Simulation summary

Rh3PtCu3 (R3m, #160) by MS1 (remark: doubtful: it includes the strain energy of another functional's geometry) → formation energy per atom 0.04 eV per atom
UAuSb2 (P4/nmm) by r2SCAN meta-GGA (remark: not the ground state) → formation energy per atom -0.44 eV per atom
KHTeO3 (P-1, #2) by r2SCAN meta-GGA → formation energy per atom -1.41 eV per atom
Cd7S2Se2Te3 (R3m) by PET-OMat-S+D3(BJ) (machine-learned potential) → formation energy per atom -0.47 eV per atom
YRhH6 (R-3m) by RPA@r2SCAN → formation energy per atom -0.37 eV per atom
Mg2Al2MnS6 (C2/m) by PET-OMat-S (machine-learned potential) → formation energy per atom -1.07 eV per atom
Si4Ge7C5 (Pm, #6) by PET-OMat-S (machine-learned potential) → formation energy per atom 0.52 eV per atom
L10 CoNi (P4/mmm, #123), started as P4/mmm by LAK (remark: doubtful: it includes the strain energy of another functional's geometry) → formation energy per atom 0.01 eV per atom
ZnHgSSe (P3m1, #156) by DFT-LDA → formation energy per atom -0.46 eV per atom
NbVN (P4/nmm, #129) by RPA@r2SCAN → formation energy per atom -0.91 eV per atom
LaIrGa2 (Cmcm, #63) by PET-MAD-S 1.6 (machine-learned potential) → formation energy per atom -0.80 eV per atom
LuAuO2 (R-3m, #166) by vdW-DF-C09 → formation energy per atom -2.35 eV per atom
YTiMoIr2 (I-4m2, #119) by TM → formation energy per atom -0.46 eV per atom
Au2Cu3 (C2/m) by PET-OMAD-S (machine-learned potential) → formation energy per atom -0.04 eV per atom
In5AlP5Sb (P3m1, #156) by HSE06 hybrid DFT (remark: doubtful: it includes the strain energy of another functional's geometry) → formation energy per atom -0.31 eV per atom
PbHg4S2Se3 (Imm2, #44) by PET-MAD-S 1.6 (machine-learned potential) → formation energy per atom -0.26 eV per atom